Simulation summary

* gas-phase reaction TiCl(OiPr)3 → TiCl(OiPr)2 + OiPr: PBE0-D3(BJ) (remark: not checked against measurements) DH_298 (bond dissociation enthalpy) 387.9 kJ mol⁻¹, molar reaction entropy Δ_rS_m at 298 K and 1 bar 195 J/(mol K)
* otherwise clean Si(001)-2×1, with one P atom in the nearest like top site that isn't bonded to the site, reaction SiH2Cl* → SiHCl* + H* (decomposition of an adsorbed fragment; the group's H moves to a surface Si atom that is three or more bonds from its site, and its Si atom bonds to a surface Si atom that is two bonds from its site) at the two atoms of one dimer (Si-SiH2Cl and Si-Cl), 2.36 nm² cell: HSE06-D3(BJ)//r²SCAN+rVV10 (remark: r2SCAN+rVV10 missed its lab check on barriers; a bare dimer is flat rather than buckled in some state; a lower path may exist; its electronic state is in doubt) E$_a$ 1.03 eV, reverse activation barrier E$_a$(rev) 1.62 eV
* MFM capacitor at V = 0 (film: Pca21 Hf$_{0.5}$Zr$_{0.5}$O$_2$ (111), both electrodes: Ru (0001)), 6 cation planes thick, ordered alloy, hcp Ru strained to fit the film, abrupt single-domain model, polarization counted from cubic fluorite, with 1/2 H added for each outermost cation at its top interface, polarized toward the top interface: TASK on r²SCAN+rVV10 geometries (remark: not checked against measurements) out-of-plane electric field E$_z$ inside the film (negative if antiparallel to P) 0.7 MV/cm
* gaseous Co(MeCp)(CO), name: carbonyl(methylcyclopentadienyl)cobalt: ωB97M-V//ωB97X-D3(BJ) ionization energy without geometry relaxation 7.34 eV
* gaseous CoH(CO)3, name: tricarbonylhydridocobalt: ωB97X-D3(BJ) Hirshfeld charge of the cobalt atom -0.05 e, Hirshfeld charge of the hydrogen atom -0.05 e, Hirshfeld charge per carbonyl ligand 0.02 e
* gaseous SiMe(OH)2, name: dihydroxo(methyl)silicon: binary-encounter-Bethe (BEB) theory on Hartree-Fock orbitals with an ωB97M-V threshold (remark: not checked against measurements) electron-impact total ionization cross section (TICS) at 50 eV 8.47 Å², electron-impact total ionization cross section (TICS) at 70 eV 9.17 Å², electron-impact total ionization cross section (TICS) at 100 eV 9.10 Å², electron-impact total ionization cross section (TICS) at 200 eV 7.43 Å², electron-impact total ionization cross section (TICS) at 500 eV 4.46 Å², electron-impact total ionization cross section (TICS) at 1000 eV 2.73 Å²
* pristine Ru(0001), reaction [C6H17N2Si]* + HfCl4 → Cl* + [C6H17N2Si]HfCl3* at a full inhibitor layer of bis(dimethylamino)dimethylsilane (bound by SiMe2(NMe2)2 → SiC6H17N2* + ½ H2; 1.9 per nm²), 1.57 nm² cell: r²SCAN+rVV10 (remark: not checked against measurements) ΔE$_r$ for forming the adsorbed products from the non-interacting reactants -0.72 eV
* reaction SiF$_3$-SiH$_3$ + HF (Si-Si cleavage, aqueous, Si cluster model), 3 further explicit waters, etchant at 1 mol/L, an alternative to the lowest path found, associative path: LC-ωPBE-D3(BJ)/SMD//B3LYP-D4 (remark: this method missed its lab check) overall free-energy barrier ΔG‡ (25 °C, largest climb from the reactants or any earlier minimum) 121.9 kJ mol⁻¹
* rock salt-type ZnO:Cd (33.3% of cations), stress-free, one quasi-random Zn32Cd16O48 cell: r²SCAN+rVV10 (remark: the same calculation in HSE06 missed its lab check) computed VBM–CBM gap (counting any defect levels) 0.73 eV
* β-N$_4$Si$_3$, Sc incorporated on the Si sublattice ($\mathrm{Sc_{Si}}$), charge -1, atom: N with 2 Si at 1.66 to 1.67 Å and 1 Sc at 1.99 Å, 2.0 Å from the defect: HSE06 ΔSCF on r²SCAN geometries (remark: such values missed their lab check) N 1s XPS chemical shift vs. the equivalent site in the defect-free crystal -1.90 eV, N 1s core-level binding energy shift relative to the average over N sites in the perfect crystal -1.80 eV
* amorphous indium gallium zinc oxide with an atomic ratio of In:Ga:Zn = 1:1:4, Zn atom (neighbours O at 1.90, 1.93, 1.96 and 2.07 Å; nearest metal Zn at 3.05 Å; 3.33 Å from the defect) at interstitial H (charge 0; as H on metal; nearest metals Zn at 1.8 Å, Zn at 1.8 Å, Ga at 3.1 Å, In at 3.1 Å and Zn at 3.2 Å): HSE06 on r²SCAN geometries (remark: a learned potential made the glass; the structure isn't a minimum in HSE06; this form is never the stable one in HSE06) site-projected s spin magnetisation (PAW sphere) -0.001 electrons, p contribution to the atom's net spin in its projector augmented-wave (PAW) sphere -0.001 electrons, l = 2 spin population in the atom's PAW augmentation sphere 0.002 electrons
* monoclinic (P21/c) ZrO2 with Ga on 6.25% of the cation sites and compensating vacancies on 1.56% of the O sites, clamped to the polar phase's (111) plane at +3% biaxial strain, in its own lowest orientation, one quasi-random Zr30Ga2O63 cell: r²SCAN+rVV10 mean q$_B$(Ga) 1.99 e, mean q$_B$(Zr) 2.68 e, mean q$_B$(O) -1.34 e
* polar Pca2₁ ZrO$_2$ containing Ba on 3.12% of cation sites together with compensating O-site vacancies on 1.56% of O sites, clamped to the polar phase's (111) plane at -2% biaxial strain, in its own lowest orientation, one quasi-random Zr31BaO63 cell: r²SCAN+rVV10 (remark: not checked against measurements) smallest pseudocubic lattice constant 5.025 Å, middle pseudocubic lattice parameter 5.070 Å, pseudocubic long-axis length 5.245 Å
* fully passivated Si(100)-2×1 with one NH$_2$ on each dimer atom along one side of the row and one H on each along the other, band of the wag of NH2 bonded to Si (mixed with the Si-N stretch of NH2 bonded to Si; 3 modes per cell) at the reacting site before the step N-H* + SiMe3(NMe2) → N-SiMe3* + HNMe2, 1.2 nm² cell: r²SCAN+rVV10 (remark: less sure, as it couples to atoms that were held) ω$_{harm}$ (intensity-weighted mean) 527 cm-1, ω$_{harm}$ (D in place of H) 419 cm-1
* gaseous 4-methylamino-3-penten-2-one (Hacnac), C atom (bonded to 3 H and N), isolated molecule: RPBE ΔSCF on r²SCAN+rVV10 geometries C 1s ionization potential (IP, relative to vacuum, aligned to one experimental line) 291.87 eV, ΔE$_B$(C 1s) relative to C bound to 4 H in CH$_4$(g) 1.03 eV
* nitrogen substituting for oxygen in amorphous InGaZnO$_4$ with a low density of 4.75 g/cm³, at an O site originally bonded to Zn at 1.95 Å, Zn at 2.00 Å, Zn at 2.05 Å, In at 2.06 Å, Fermi level at the conduction band minimum, against ½N2 and ½O2: HISS (remark: a learned potential made the glass; not checked against measurements, and a related check on crystals missed; one site in one model) E$_f$ (q = +1) 6.28 eV, E$_f$ (q = -1) 3.90 eV
* Mo(110)/a-Al$_2$O$_3$/Mo(110) MIM structure with 6.2 added oxygen atoms per nm², added N atom (bonded to 1 Al at 1.87 Å and 3 Mo at 2.01 to 2.11 Å; 1.3 Å outside the electrode's outer plane) at interstitial N (1.3 Å outside the electrode's outer plane) in a stack: LAK ΔSCF on r²SCAN geometries (remark: atoms' shifts narrowly missed their lab check; one small model of the interface; the stack has a lower, rebuilt form; includes a wider rearrangement of the stack; the oxide's binding energies are probably too high) E$_B$(N 1s) relative to E$_F$, calibrated to one measured peak 396.30 eV
* amorphous SiO2 with 4.1 Si-CH3 per nm², C atom (in C5H8O2; bonded to O and 3 C; C-O 1.40 Å, C-C 1.50 to 1.52 Å) of reacted acetylacetone (enol) (turned into C6H11O2 (with CH3 from the slab, on Si)), coverage 0.69 per nm²: PBEsol ΔSCF on r²SCAN+rVV10 geometries (remark: its lab check passed, but had no case like this; one small patch, and a learned potential made the glass; other products may be lower) C 1s BE (vs. E$_{vac}$ of the adsorbate-free surface, one-point calibration to experiment) 291.11 eV
* amorphous In-Ga-Zn oxide (In:Ga:Zn = 1:2:1), In atom (bonded to 6 O; 3.95 Å from the defect) at interstitial H (charge +1; as a hydroxyl; nearest metals Ga at 2.3 Å, Zn at 2.4 Å, Ga at 2.5 Å, Zn at 2.7 Å and Ga at 2.9 Å): HSE06 on r²SCAN geometries (remark: such values missed their lab check, which had only other elements; a learned potential made the glass) C_Q (e²qQ/h) of ¹¹⁵In 105 MHz
* an In vacancy with added H near the interface of amorphous HfO2 on amorphous In3GaZn2O8, 3.2 Å into the amorphous In3GaZn2O8 from interface 1: r2SCAN (remark: one site in one model; not checked against measurements) defect passivation energy, H$_2$ molecule reference, mid-gap Fermi level of amorphous In$_3$GaZn$_2$O$_8$ (negative = energy released) -2.27 eV
* B2 AgMg, r2SCAN structure: r²SCAN + SOC ballistic conductance per unit area across the (001) plane 0.788 ×10¹⁵ S/m², ballistic conductance per unit area across the (110) plane 0.796 ×10¹⁵ S/m², ballistic conductance per unit area across the (111) plane 0.847 ×10¹⁵ S/m²
* Co–Br pair (neutral atoms, isolated), lowest electronic state found, relative to the separate atoms: scalar-relativistic Hartree-Fock (remark: not checked against measurements) pair interaction energy at an interatomic distance of 0.25 Å 9725.1 eV, pair interaction energy at an interatomic distance of 0.3 Å 6413.2 eV, pair interaction energy at an interatomic distance of 0.35 Å 4286.6 eV, pair interaction energy at an interatomic distance of 0.4 Å 2917.8 eV, pair interaction energy at an interatomic distance of 0.45 Å 2065.5 eV, pair interaction energy at an interatomic distance of 0.5 Å 1515.6 eV
* clean monoclinic HfO$_2$(-111) surface, reaction Hf* + 2 AlCl3(g) → [2 Al in Hf's place, with 2 Cl adsorbed]* + HfCl4(g) at a top Hf atom (originally bonded to 6 O), 1.31 nm² cell: ωB97M-V//r²SCAN+rVV10 (remark: not checked against measurements) conversion energy ΔE$_{conv}$ -3.08 eV
* amorphous In-Ga-Zn oxide (In:Ga:Zn = 2:1:2), O atom (bonded to 3 In and 1 Zn; 2.73 Å from the defect) at interstitial H (charge -1; as H on metal; nearest metals In at 1.9 Å, In at 2.0 Å, Zn at 3.1 Å, Zn at 3.2 Å and In at 3.3 Å): LAK on r²SCAN geometries (remark: such values missed their lab check; a learned potential made the glass; the structure isn't a minimum in HSE06; usually not the lowest form at this charge) ¹⁷O quadrupolar coupling constant C_Q 3.20 MHz